First-principles data

rhombohedral AlTa3C2 (space group R3m, no. 160) by r²SCAN → density ρ 12.43 g/cc, decomposition energy ΔEd (compound minus competing phases) 9 meV per atom, crystal binding energy relative to isolated atoms 7.76 eV/atom, DOS at EF 0.06 per eV per atom [expt.: AlTa3C2 (P63/mmc): density 12.2 g/cm³ (theoretical density from lattice parameters)]
monoclinic HgCsSbTe3 (space group Cc, no. 9) by r²SCAN → theoretical band-gap energy 0.8 eV
Ir3Ge7 (space group Im-3m), (211) surface by r²SCAN → work function Φ 4.7 eV
Cs4MgBi2 (space group P21/c), temperature: 300 by r²SCAN → lattice contribution to the c-axis thermal conductivity at 300 K from Boltzmann transport theory at the r2SCAN level 0.23 W/m·K
trigonal Hf2Mg2Te4IBr3 (space group P-3m1, no. 164) by HSE (remark: without spin-orbit coupling) → theoretical band-gap energy 0.1 eV
Te2Se (space group C2), temperature: 900, bands: hse06, carriers: electrons, doping: 19 by r²SCAN's bands fitted to HSE06's (with spin-orbit coupling) → input bandgap (HSE06+SOC) 0.69 eV
cubic Ni2Tl2O7 (space group Fd-3m, no. 227), temperature: 900, bands: hse06, carriers: electrons, doping: 19 by phonons at Γ and the response to a field (r²SCAN+U) → static dielectric constant used in AMSET 20.4, effective POP energy 33 meV
monoclinic Al3BS6 (space group P21, no. 4) by r²SCAN → magnetization M 0.0 μB/atom
cubic SnCs2H6 (space group Fm-3m, no. 225), (311) facet by r²SCAN → E_vac − E_VBM 4.2 eV
monoclinic Zn2CdBeP4 (space group Pc, no. 7) by r²SCAN → density ρ 4.53 g/cc, decomposition energy ΔEd (compound minus competing phases) 133 meV per atom, crystal binding energy relative to isolated atoms 2.84 eV/atom
monoclinic Au2SbAsTe2 (space group Cc, no. 9), temperature: 600, bands: hse06, carriers: electrons, doping: 19 by perturbation theory (r²SCAN) → AMSET input high-frequency relative permittivity 32.2
orthorhombic PtIrTaTiSi2 (space group Pmm2, no. 25), temperature: 300, mass of: Si, mass: 72.6 by Boltzmann equation in PET-MAD, on a structure that the potential relaxed and DFT didn't, with Si's mass set to 72.6 → wave-like tunneling fraction of κL at 300 K from the Boltzmann transport equation with a machine learning potential and one element's atomic mass altered 0.23 %, proportion of heat-carrying phonon scattering due to 4-phonon interactions at 300 K (Peierls-Boltzmann equation, machine-learning force field, one element assigned a different mass) 2.5 %, κ-weighted median phonon MFP at 300 K with mass substitution on one element (Boltzmann transport, ML force field) 114.8 nm, a-axis lattice thermal conductivity at 300 K (BTE, machine-learned potential, atomic mass of one element modified) 23.90 W/m·K, BTE-calculated LTC along the b axis at 300 K using a machine-learned force field with one element assigned a different mass 24.18 W/m·K, lattice thermal conductivity along the c axis at 300 K (BTE, machine-learning potential) with the atomic mass of one element changed 20.75 W/m·K